Computed values

1. Co1 V7 (space group #139), (100)-oriented surface, 10.3 Å thick film: MACE-MPA-0 (machine-learned potential) γ_surf 2.5 J/m²
2. Cs4 Ir1 O4 (space group #12), (010)-oriented surface, 10.0 Å thick film: r2SCAN meta-GGA γ_surf 0.5 J/m²
3. Cl6 Cs1 V1 (space group #12), (010)-oriented surface, 13.8 Å thick film: PET-OMAD-S (machine-learned potential) γ_surf 0.0 J/m²
4. Li2 O3 Ta1 (space group #12), (010)-oriented surface, 4.4 Å thick film: GGA-PBEsol γ_surf 2.0 J/m²
5. Al1 Mn1 Pt1 Rh1 (space group #216), (110)-oriented surface, 6.4 Å thick film: r2SCAN meta-GGA γ_surf 1.8 J/m²
6. TaNbGe (space group Pnma), (001) surface, 8.4 Å film: GGA-PBEsol γ_surf 2.4 J/m²
7. Ni3 W1 Zn2 (space group #123), (110)-oriented surface, 11.3 Å thick film: GGA-PBEsol γ_surf 2.4 J/m²
8. Mg1 Pd8 (space group #139), (100)-oriented surface, 4.1 Å thick film: EAM (force field) γ_surf 1.8 J/m²
9. Ni3 Rh1 (space group #194), (0001)-oriented surface, 8.2 Å thick film: SevenNet-l3i5 (machine-learned potential) γ_surf 1.9 J/m²
10. B4 Mn1 Nb1 Ta1 (space group #44), (010)-oriented surface, 4.8 Å thick film: r2SCAN meta-GGA (remark: doubtful) γ_surf 3.5 J/m²
11. C3 P1 Zr4 (space group #166), (112̄0)-oriented surface, 6.7 Å thick film: r2SCAN meta-GGA γ_surf 2.7 J/m²
12. SrYSe2F (space group P4/nmm), (101) surface, 7.8 Å film: r2SCAN+D3(BJ)-ATM γ_surf 0.8 J/m²
13. Ag2 Cu1 Mg1 (space group #139), (100)-oriented surface, 10.0 Å thick film: GGA-PBEsol γ_surf 1.2 J/m²
14. Rh1 Ta5 (space group #123), (110)-oriented surface, 6.9 Å thick film: r2SCAN+D3(BJ)-ATM γ_surf 2.9 J/m²
15. Au1 Ta4 (space group #69), (001)-oriented surface, 11.3 Å thick film: EAM (force field) γ_surf 2.0 J/m²
16. MgCdO2 (space group Pmmn), (010) surface, 9.0 Å film: MS0 (remark: doubtful: it includes the strain energy of another functional's geometry) γ_surf 0.7 J/m²
17. Ca1 O2 (space group #15), (010)-oriented surface, 5.3 Å thick film: DFT-LDA (remark: doubtful: it includes the strain energy of another functional's geometry) γ_surf 1.5 J/m²
18. Ag2 Ra1 Se4 Si1 (space group #23), (001)-oriented surface, 12.5 Å thick film: r2SCAN meta-GGA γ_surf 0.3 J/m²
19. Ba1 Mg1 O2 (space group #129), (100)-oriented surface, 5.9 Å thick film: GGA-PBEsol γ_surf 1.0 J/m²
20. Pd1 Pt4 Ru1 (space group #123), (110)-oriented surface, 7.7 Å thick film: HSE06 hybrid DFT (remark: doubtful: it includes the strain energy of another functional's geometry) γ_surf 2.2 J/m²
21. Cu2 Se4 Sn1 Tl2 (space group #42), (110)-oriented surface, 4.0 Å thick film: SevenNet-0 (machine-learned potential) (remark: doubtful) γ_surf 0.1 J/m²
22. Ca2Rh6B (space group Fm-3m), (111) surface, 18.7 Å film: BEEF-vdW (remark: doubtful: it includes the strain energy of another functional's geometry) γ_surf 1.4 J/m²
23. LuIrSn (space group P-62m), (10-10) surface, 12.9 Å film: PET-OMAD-S (machine-learned potential) γ_surf 1.6 J/m²
24. TiV3C2P2 (space group P3m1), (11-20) surface, 4.6 Å film: GGA-PBEsol γ_surf 2.8 J/m²